Compound; Space group; System; Method; Remark; Result; experiment
B2 CoTi; Pm-3m, no. 221; -; PBE; -; "lattice constant a 2.979 Å; density 6.705 g/cm³; mean distance to the nearest neighbour 2.580 Å"; a = 3 Å (cP2)
Al2Ga4P3Sb3; Pm, no. 6; -; SCAN; doubtful: it includes the strain energy of another functional's geometry; formation energy -0.27 eV per atom; -
ordered W0.5Mo0.5Se2; -; isolated sheet; PBE+SOC; -; electron affinity 3.75 eV; -
CuRh2; I4/mcm, no. 140; +1.5% biaxial strain in the (100) plane; LDA; -; computed band gap 0.00 eV; -
Bi2Sn4Cu5Au; Cm, no. 8; -2.25% biaxial strain in the (001) plane; PBEsol; -; volume 19.4 Å³ per atom; -
ordered In1.5Al1.5NAs2; P3m1, no. 156; -; optB88-vdW; -; density of states within about 0.4 eV of the Fermi level 0.110 states/eV per atom; -
GeBi3InTe7; P3m1, no. 156; at 2 GPa; LDA; doubtful: the gap is so narrow that the bands may be crossed or inverted; computed smallest direct gap 0.447 eV; -
TaNbO5; Immm; at 1.5 GPa; MACE-MPA-0 (machine-learned potential); -; volume 14.2 Å³ per atom; -
Sn2Zn2Ti2Zr; Fmmm, no. 69; -1% biaxial strain in the (010) plane; PBE; -; "longest distance from Ti to its first shell of neighbours 2.870 Å; strain normal to the (010) plane 0.453 %"; -
half-Heusler SnPdZr; -; +0.75% biaxial strain in the (111) plane; PBE; without LO-TO splitting; highest zone-center phonon 188 cm⁻¹; -
Sb2SeTe2; -; isolated sheet, -1% uniaxial strain along a shortest lattice vector; HSE06@PBE; -; computed band gap 1.14 eV; -
Lu3Ni11C4; P6/mmm; -; PBE; -; formation energy -0.16 eV per atom; -
Mg2ZnO3; P-3m1; -; PBEsol; without LO-TO splitting; highest zone-center phonon 615 cm⁻¹; -
MnPTe3; -; isolated sheet; PBEsol; doubtful: it includes the strain energy of another functional's geometry; formation energy 0.07 eV per atom; -
GeSn2N4; Pm, no. 6; -; HSE06+D3(BJ); -; computed band gap 1.75 eV; -
rock-salt LaSe; Fm-3m, no. 225; at 1.5 GPa; PBE; -; "density of states within about 0.2 eV of the Fermi level 0.620 states/eV per atom; mean Fermi velocity 6.624 10⁵ m/s"; -
Ti4GaC2Bi; P-6m2, no. 187; -; PBE; -; density of states within about 0.2 eV of the Fermi level 0.482 states/eV per atom; -
CdPbTe2; P4/mmm, no. 123; -; MS2; doubtful: it includes the strain energy of another functional's geometry; energy relative to the R-3m order 29.47 meV/atom; -
VBiSe4; Cm, no. 8; -; LDA; -; "density of states within about 0.2 eV of the Fermi level 0.571 states/eV per atom; largest spin moment on one atom 0.000 μB"; -
Si2N2O; Cmc21, no. 36; +1% biaxial strain in the (001) plane, other dimensions held; revPBE+D3(BJ); -; computed band gap 5.33 eV; -
ScYO3; Pm-3m, no. 221; -; LDA; doubtful: it includes the strain energy of another functional's geometry; formation energy -3.42 eV per atom; -
S3Cl2; P21/c; -; SevenNet-l3i5+D3(BJ) (machine-learned potential); -; "shear modulus (Hill average) 7.92 GPa; Young's modulus (Hill average) 20.17 GPa; Poisson's ratio (Hill average) 0.274"; -
GeSb2S4; -; isolated sheet; SevenNet-l3i5 (machine-learned potential); -; mean in-plane Young's modulus of the sheet 52.19 N/m; -
TlBi; Pm-3m; -; RPBE; -; "density of states within about 0.2 eV of the Fermi level 0.545 states/eV per atom; mean Fermi velocity 11.68 10⁵ m/s"; -
Y3Si6N11; P4bm; -1.5% biaxial strain in the (110) plane; PBEsol; -; "lattice constant a 9.841 Å; lattice constant c 4.774 Å; density 4.234 g/cm³; mean distance to the nearest neighbour 1.805 Å; shortest distance from Si to its first shell of neighbours 1.657 Å; longest distance from Si to its first shell of neighbours 1.742 Å"; -
Ti2LaKO6; Amm2, no. 38; +3% uniaxial strain along [100]; PBEsol; -; volume 11.9 Å³ per atom; -
TaHfB2; P4/mmm, no. 123; -; LDA; -; volume 12.4 Å³ per atom; -
WTe2; -; isolated sheet; PBEsol; -; electron affinity 3.54 eV; -
ScNaF4; P-6, no. 174; -1% biaxial strain in the (11-20) plane; r2SCAN; doubtful; electron effective mass 6.88 electron masses; -
Al2CuAg; Pmmm, no. 47; -; PBEsol; -; formation energy -0.09 eV per atom; -
Al3As2Sb; P3m1; -; MACE-MPA-0 (machine-learned potential); -; formation energy -0.35 eV per atom; -
SnZrS2; R-3m; at 0.5 GPa; PBEsol; -; "density of states within about 0.2 eV of the Fermi level 0.559 states/eV per atom; mean Fermi velocity 5.492 10⁵ m/s"; -